First-principles data

Formula & Space group & Case & Method & Conduction band minimum below the vacuum level [eV] \\
\hline
(11-20)-oriented CdZnS$_2$ surface & P3m1, trigonal & t$_{film}$ = 4.0 Å & PBE & 3.62 \\